{"compound": "Sr3Au4Cu2", "space_group": "C2/m", "method": "DFT (PBEsol)", "remark": "without LO-TO splitting", "ω_max(Γ) [cm^-1]": 186}
{"compound": "W3Ta3C2N4", "space_group": "#156", "system": "oxygen on the nitrogen site (site 3 of 4), substitution level 1/16", "method": "DFT (PBEsol)", "substitution energy E_sub [eV]": 0.2}
{"compound": "Pt3Co2La", "space_group": "#65", "method": "HSE12s", "mean atomic volume [Å³/atom]": 18}
{"compound": "Ga2TiZr2(100)", "space_group": "#127", "system": "t_film = 7.0 Å", "method": "r2SCAN meta-GGA", "surface energy γ [J m-2]": 2.2}
{"compound": "Al4InAs3Sb2", "space_group": "#5", "method": "HSE06 hybrid DFT", "smallest interatomic separation [angstrom]": 2.470}
{"compound": "In5CoLa", "space_group": "#123", "system": "strontium on the lanthanum site, substitution level 1/4", "method": "PET-OMAD-S (machine-learned potential)", "substitution energy E_sub [eV]": 0.7}
{"compound": "AlAg7", "space_group": "#47", "system": "gold on the silver site (site 3 of 4), substitution level 1/28", "method": "r2SCAN meta-GGA", "remark": "doubtful", "substitution energy E_sub [eV]": -0.2}
{"compound": "InPt2Pu2(100)", "space_group": "#127", "system": "t_film = 3.8 Å", "method": "DFT (PBEsol)", "remark": "not the ground state", "magnetic moment [Bohr magnetons per atom]": 2.3}